Calculations on the initial uptake of methoxo(methyl)bis(methylcyclopentadienyl)hafnium after the inhibitor acetylacetone (enol) (100 Pa; a layer with a one-molecule gap in each cell wherever it stays) on clean W(110) compared with amorphous SiO₂ with an OH density of 4.1 nm⁻² (precursor supplied at 10 Pa) with transition-state theory on rev-vdW-DF2//r2SCAN+rVV10 (no better than guessing on published processes) (remark: this method missed its lab check on sticking probabilities; first steps on ideal surfaces, not a film's selectivity; one patch of a glass that a learned potential made; the limits are for a further step that takes 1 s or no time; the reference surface relaxed to a lower form; the slab has a lower form; this approach missed its lab check on selectivity; uptake on W(110) may be too low) yield a lower bound on log10 of the ratio of uptake rates, W(110) to SiO₂, at 150 °C of -18.2, a lower bound on log10 of the ratio of uptake rates, W(110) to SiO₂, at 250 °C of -17.9, a lower bound on log10 of the ratio of uptake rates, W(110) to SiO₂, at 350 °C of -17.2, an upper limit of the common logarithm of the uptake rate on W(110) divided by that on SiO₂, 150 °C of 0.1, an upper limit of the common logarithm of the uptake rate on W(110) divided by that on SiO₂, 250 °C of -4.8 and an upper limit of the common logarithm of the uptake rate on W(110) divided by that on SiO₂, 350 °C of -4.1.